Task: estimate the hybrid DFT (HSE06) result for RbNaI$_2$O$_6$ (Pm, no. 6).
Answer: mean distance between the sodium site and the 12 closest atoms 3.176 Å

Q: What does DFT (r2SCAN) give for Na$_2$TeBr$_3$Cl$_3$ (Cm, no. 8)?
A: The mean distance between the sodium site and the 12 closest atoms is 3.689 Å.